## MnFe4PtNi2 [Cm], (010) surface, 6.8 Å film
PBEsol results
mean NN distance: 2.389 Å
height difference between the highest and lowest nuclei in the film: 5.852 Å
minimum nearest-neighbour distance: 2.260 Å

## RuSb$_2$Y$_6$ [No. 189], (10-10) surface plane, slab thickness = 21.1 Å
HSE06 results
remark: doubtful: it includes the strain energy of another functional's geometry
surface energy γ: 0.8 J m⁻²

## OSc$_3$ [No. 167], (10-10) surface plane, slab thickness = 8.1 Å
LDA results
E$_{vac}$ − E$_F$: 3.1 eV

## orthorhombic AlScSe2Te [Imm2, No. 44]
HISS results
E$_{mix}$ (ref. Sc$_2$Se$_2$Te and Al$_2$Se$_2$Te, both Immm): 34.68 meV atom⁻¹

## NbReS$_2$Te$_2$ [No. 44], neutral tellurium on the sulfur site (Te$_{S}$) (next to 1 Nb and 2 Re), 36-atom supercell
r2SCAN results
near-Fermi-level density of states (DOS, window half-width ≈ 0.4 eV): 0.506 states/eV per atom

## Al$_5$Pd [No. 140], tin dopant on an aluminum site (Sn$_{Al}$) (9-fold site), 1 out of 40
HSE06 results
ΔE$_{sub}$: 0.5 eV

## Br$_2$CaHg [No. 166], (11-20) surface plane, slab thickness = 8.3 Å
MVS results
IP: 4.8 eV

## AuBi [No. 225]
HISS+SOC results
near-Fermi-level density of states (DOS, window half-width ≈ 0.2 eV): 0.436 states/eV per atom
Fermi velocity averaged over the Fermi surface: 13.00 10⁵ m/s

## HfPV$_2$ [No. 63]
r2SCAN+SOC results
near-Fermi-level density of states (DOS, window half-width ≈ 0.4 eV): 0.508 states/eV per atom

## Ga$_6$La$_2$Y [No. 166]
PBEsol results
volume: 22 Å³/atom

## Al$_2$C$_2$Ti$_3$V [No. 164], boron dopant on a carbon site (B$_{C}$) (site 2 of 3), B doping level: 8.33%
HSE06 results
near-Fermi-level density of states (DOS, window half-width ≈ 0.4 eV): 0.309 states/eV per atom

## HgSSeZn [No. 160], (11-20) surface plane, slab thickness = 4.0 Å
PET-OMAD-S (machine-learned potential) results
surface energy γ: 0.2 J m⁻²

## AuHf$_2$Ta [No. 123]
PET-MAD-S 1.6 (machine-learned potential) results
remark: doubtful: it relaxed to a cell whose proportions differ from the given one's by over 8%
G$_{Hill}$: 31.73 GPa
polycrystalline Young's modulus (Hill): 88.21 GPa
elastic tensor component C$_{11}$: 148.6 GPa
elastic tensor component C$_{12}$: 146.6 GPa
elastic tensor component C$_{13}$: 112.1 GPa
elastic tensor component C$_{33}$: 166.0 GPa

## AgZn3GaS5 [P1], In substituting for Zn (site 4 of 6), 1 in 12
r2SCAN+D3(BJ) results
net spin magnetic moment per cell: 0.931 μB
maximum site-projected spin moment: 0.226 μB

## BCrMo [No. 125]
BEEF-vdW results
near-Fermi-level density of states (DOS, window half-width ≈ 0.4 eV): 0.772 states/eV per atom

## HfInSe$_2$ [No. 160]
PBEsol results
volume: 24 Å³/atom

## Ta2WB2 [P4/mbm], (100) surface, 9.1 Å film
AM05 results
near-Fermi-level density of states (DOS, window half-width ≈ 0.2 eV): 0.517 states/eV per atom

## AgCa$_4$Cu$_3$F$_4$Te$_4$ [No. 121]
PBEsol+D3 results
remark: doubtful: it includes the strain energy of another functional's geometry
heat of formation: -1.9 eV per atom

## MgZrGa6 [P4/mmm], Hg substituting for Ga (site 2 of 2), 1 in 24
r2SCAN+SOC results
ΔE$_{sub}$: 0.3 eV

## Ba2CuZn3Sn4 [P-4m2], neutral Zn vacancy (5-fold site), 30-atom cell, from the pure elements
r2SCAN results
remark: doubtful
formation energy E$_f$: 0.7 eV

## Bi$_2$Ca$_2$O$_7$ [No. 74]
PBEsol results
heat of formation: -1.8 eV per atom

## Zr2ZnAl [Amm2], (010) surface, 10.1 Å film
HSE06 results
near-Fermi-level density of states (DOS, window half-width ≈ 0.2 eV): 0.774 states/eV per atom

## Ni$_4$W [No. 12], platinum dopant on a nickel site (Pt$_{Ni}$), 1 out of 24
HISS results
near-Fermi-level density of states (DOS, window half-width ≈ 0.4 eV): 0.457 states/eV per atom

## Au$_4$GeSb$_3$ [No. 221], nickel dopant on a gold site (Ni$_{Au}$) (next to 6 Sb), 1 out of 16
AM05 results
remark: doubtful: it includes the strain energy of another functional's geometry
ΔE$_{sub}$: -0.2 eV